4H-carborundum, Be-for-Si substitution next to the H interstitial, ground-state structure at each charge state q
functional: HSE06
remark: not checked against measurements
lowest eigenvalue of the elastic dipole tensor in charge state 0 (positive for lattice expansion): -2.7 eV
intermediate eigenvalue of the elastic dipole tensor in charge state 0 (positive for lattice expansion): 3.6 eV
P_1 in the 0 charge state (elastic dipole principal values ordered P_1 ≥ P_2 ≥ P_3, positive for dilatation of the crystal): 11.9 eV